* MoCrTaC3 [No. 156], under biaxial strain of -2% in the (0001) plane: GGA-PBE computed bandgap energy 0.00 eV
* FeY2NaO6 [No. 148], under uniaxial strain of +1.5% in the [0001] direction: HSE computed bandgap energy 2.80 eV
* MoWTe4, 2D sheet: r2SCAN+rVV10 computed bandgap energy 0.00 eV
* ZrTi2PdSi4 [Pmmm]: LDA (VWN) computed bandgap energy 0.00 eV